First-principles data

Electrons in K6Si2O7 (space group P21/c) was studied in r2SCAN+SOC, where its highest power factor over relaxation time (300 K) equals 2.9 ×10¹⁰ W/(m K² s), its highest power factor over relaxation time (600 K) equals 8.0 ×10¹⁰ W/(m K² s) and its highest power factor over relaxation time (900 K) equals 15 ×10¹⁰ W/(m K² s).
Free carriers (electrons) in BOYS (Sr3Y(BO3)3) (space group R-3) was studied in r2SCAN+SOC, where its highest power factor over relaxation time (300 K) equals 3.0 ×10¹⁰ W/(m K² s), its highest power factor over relaxation time (600 K) equals 7.8 ×10¹⁰ W/(m K² s) and its highest power factor over relaxation time (900 K) equals 12 ×10¹⁰ W/(m K² s).
Electrons in zinc-blende InP (space group F-43m) was studied in HSE06+SOC, where its highest power factor over relaxation time (with a coefficient of at least 100 microvolt per K, 900 K) equals 5.8 ×10¹⁰ W/(m K² s).
Free carriers (electrons) in Ti2Mg2BaO7 (space group Imm2) was studied in HSE06+SOC, where its highest power factor over relaxation time (300 K) equals 12 ×10¹⁰ W/(m K² s), its highest power factor over relaxation time (600 K) equals 26 ×10¹⁰ W/(m K² s) and its highest power factor over relaxation time (900 K) equals 38 ×10¹⁰ W/(m K² s).